Task: estimate the r2SCAN+rVV10 result for inverse perovskite InLa3N(110) surface.
Answer: surface energy 1.18 J m-2

Task: estimate the r2SCAN+rVV10 result for the (110) surface plane of hafnon (HfSiO4).
Answer: surface energy 1.73 J m-2

Q: What does DFT-r2SCAN give for TlPd3H(221) surface (space group Pm-3m, cubic)?
A: The surface energy is 1.15 J m-2.

Task: estimate the r2SCAN+rVV10 result for SnLi2Na4O5(100) surface (space group I4mm, tetragonal).
Answer: surface energy 1.18 J m-2

Task: estimate the DFT-r2SCAN result for the (100) surface of β-Ga2O3 (space group C2/m).
Answer: surface energy 0.67 J m-2

Q: What does DFT-PBE give for Rh5ZrRbAs2(001) surface (space group P4/mmm, tetragonal)?
A: The surface energy is 0.29 J m-2.

Q: What does DFT-r2SCAN give for the (0001) surface of CoAu2O2 (space group P-3m1) (no spin)?
A: The surface energy is 0.79 J m-2.

Q: What does DFT-PBE give for the (100) surface of K2Li5Pt10 (space group Amm2) (another cut)?
A: The surface energy is 0.63 J m-2.

Q: What does r2SCAN+rVV10 give for the (101) surface of GeF2 (space group P212121)?
A: The surface energy is 0.21 J m-2.

Task: estimate the DFT-PBE result for the (0001) surface of NaTa3N4 (space group P-3m1) (another cut).
Answer: surface energy 1.40 J m-2

Task: estimate the r2SCAN+rVV10 result for L10 RhTi(110) surface.
Answer: surface energy 2.38 J m-2

Q: What does r2SCAN+rVV10 give for MgBa3Te2S3(11-20) surface (space group P6_3/mcm, hexagonal)?
A: The surface energy is 0.49 J m-2.

Task: estimate the DFT-PBE result for the (0001) surface of Ni3Tl2S2 (space group R-3m) (no spin).
Answer: surface energy 0.20 J m-2

Task: estimate the DFT-r2SCAN result for Hf4NaP5(101) surface (space group C2/m, monoclinic).
Answer: surface energy 0.73 J m-2

Q: What does DFT-PBE give for Cu2La(10-12) surface (space group P6/mmm, hexagonal)?
A: The surface energy is 1.01 J m-2.

Q: What does r2SCAN+rVV10 give for the (20-21) surface of PtB (space group P63/mmc)?
A: The surface energy is 0.91 J m-2.

Q: What does DFT-r2SCAN give for the (0001) surface of YMgGeCl (space group P3m1) (remark: may be polar)?
A: The surface energy is 0.38 J m-2.

Q: What does DFT-PBE give for Ir3BaB2(10-10) surface (space group P6/mmm, hexagonal)?
A: The surface energy is 1.38 J m-2.

Task: estimate the rev-vdW-DF2 result for PbCa4I4(20-3) surface (space group C2/m, monoclinic).
Answer: surface energy 0.20 J m-2

Task: estimate the DFT-r2SCAN result for ZnTiHfN(010) surface (space group Cmcm, orthorhombic).
Answer: surface energy 1.73 J m-2

Task: estimate the DFT-r2SCAN result for TaON(101) surface (space group P2_1, monoclinic).
Answer: surface energy 1.61 J m-2

Q: What does DFT-PBE give for FeLa2(210) surface (space group P4_2/mnm, tetragonal) (without spin polarization)?
A: The surface energy is 0.59 J m-2.

Task: estimate the DFT-r2SCAN result for AlIr2Li(110) surface (space group Fm-3m, cubic).
Answer: surface energy 2.21 J m-2

Q: What does DFT-PBE give for BeIr2(110) surface (space group I4/mcm, tetragonal)?
A: The surface energy is 2.32 J m-2.

Q: What does DFT-r2SCAN give for Al4Ba(101) surface (space group I4/mmm, tetragonal)?
A: The surface energy is 0.89 J m-2.

Task: estimate the r2SCAN+rVV10 result for the (011) surface of Li2TlCl3 (space group Immm) (remark: perhaps lowered by a distortion).
Answer: surface energy 0.55 J m-2

Q: What does r2SCAN+rVV10 give for 4H-SnS2(10-11) surface?
A: The surface energy is 0.55 J m-2.

Q: What does r2SCAN+rVV10 give for IrLaSb(100) surface (space group Pnma, orthorhombic)?
A: The surface energy is 1.19 J m-2.

Task: estimate the DFT-r2SCAN result for CuPd3NiBa5(010) surface (space group Cmc2_1, orthorhombic) (without spin polarization).
Answer: surface energy 0.27 J m-2

Task: estimate the DFT-r2SCAN result for Sn2Au4Cs(010) surface (space group Fmm2, orthorhombic).
Answer: surface energy 0.24 J m-2

Task: estimate the r2SCAN+rVV10 result for orthorhombic AlLuO3(121) surface.
Answer: surface energy 1.99 J m-2

Task: estimate the DFT-PBE result for the (110) surface of NbTc (space group Pm-3m).
Answer: surface energy 2.70 J m-2